Calculated properties

| Crystal | Symmetry | Case | Theory | Remark | Result |
|---|---|---|---|---|---|
| LaYAl2O6 | I-42m | - | PBE | - | hole conductivity effective mass (directional harmonic mean) 1.062 m0 |
| CdHgBr2I2 | P-4m2, no. 115 | - | PBE+D3 | doubtful | hole conductivity effective mass (directional harmonic mean) 0.673 m0 |
| cubic BAs | F-43m | - | TASK | - | hole conductivity effective mass (directional harmonic mean) 0.192 m0 |
| InGaAlSb3 | Cm, no. 8 | - | PBEsol | doubtful: the gap is so narrow that the bands may be inverted | hole conductivity effective mass (directional harmonic mean) 0.051 m0 |
| magnesium metagermanate ilmenite | - | under 2.5 GPa pressure | rSCAN | - | hole conductivity effective mass (directional harmonic mean) 1.988 m0 |
| AgP2BiSe6 | - | sheet, +3% biaxial strain in its plane | PBE | - | hole conductivity effective mass (directional harmonic mean) 0.708 m0; E_strain 9.236 meV per atom; avg. in-plane σ2D (tension > 0) 1.254 N/m |
| HfZrO4 | Pmmn | +0.8% biaxial strain in the (001) plane | PBE | doubtful | hole conductivity effective mass (directional harmonic mean) 1.492 m0 |
| Pb5HgSTe5 | Cm | - | PBE | - | hole conductivity effective mass (directional harmonic mean) 0.559 m0 |
| WMoSSe3 | Cm, no. 8 | - | PBE+D3(BJ) | - | hole conductivity effective mass (directional harmonic mean) 0.855 m0 |
| Cu2Cd3P10 | R3m, no. 160 | - | PBEsol | - | hole conductivity effective mass (directional harmonic mean) 0.312 m0 |
| Na2H3CO4F | P2_1/m, no. 11 | - | vdW-DF-cx | doubtful | hole conductivity effective mass (directional harmonic mean) 5.735 m0 |
| SnHfO4 | P-42_1m, no. 113 | ε_[110] = -1.5%, uniaxial | PBEsol | - | hole conductivity effective mass (directional harmonic mean) 1.690 m0; E_strain 3.359 meV per atom; uniaxial stress (tension positive) -5.534 GPa |
| MgPb2S2Se | Imm2, no. 44 | ε_biax = +1% in the (100) plane | GLLB-SC | - | hole conductivity effective mass (directional harmonic mean) 0.371 m0 |
| BaSrZr2O6 | Fm-3m | - | PBEsol | - | hole conductivity effective mass (directional harmonic mean) 1.185 m0 |
| HfSiO4 | F-43m | on the lattice of GeSiO4 | PBE | doubtful | hole conductivity effective mass (directional harmonic mean) 1.986 m0 |
| Zn5SSe2Te2 | Imm2, no. 44 | ε_[100] = -2.4%, uniaxial | r2SCAN | - | hole conductivity effective mass (directional harmonic mean) 0.278 m0; E_strain 3.738 meV per atom; uniaxial stress (tension positive) -2.005 GPa |